Computed values

Ce2SbS5Br (space group P2_1/c); r²SCAN shifted to the HSE06 gap; refractive index at 589 nm (along b): 2.44; refractive index at 589 nm (at 7° from c): 2.48; refractive index at 589 nm (nearly perpendicular to the bc plane): 2.62